Simulation summary

crystal; symmetry; case; method; result
CdMn₃Se₄; P3m1; +0.8% biaxial strain in the (0001) plane; r2SCAN meta-GGA; highest spin moment of any atom 4.495 Bohr magnetons
In₂Pt; Fm-3m; -; PET-OMat-S (machine-learned potential); "G_Hill 22.58 GPa; Young's modulus E in the Hill approximation 62.32 GPa; elastic modulus C11 112.7 GPa; elastic modulus C12 73.48 GPa; elastic modulus C44 24.83 GPa; Poisson's ratio νH in the Hill approximation 0.380"
HfO₆Sr₂Zr; P4/mmm; -; GGA-PBEsol; "density ρ 6.447 g cm⁻³; avg. NN distance rNN 2.223 angstrom; cell parameter a 5.819 angstrom; length of lattice vector c 4.114 angstrom; average of the 6 shortest interatomic distances from the Zr site 2.064 angstrom"
GaAl2N3; C222; +3% biaxial strain in the (100) plane; r2SCAN meta-GGA; "directional harmonic mean hole mass ⟨1/mh*⟩⁻¹ 0.585 m_e; E(ε) − E(0) 16.24 meV atom⁻¹; mean in-plane stress σ∥ (positive = tensile) 7.821 GPa"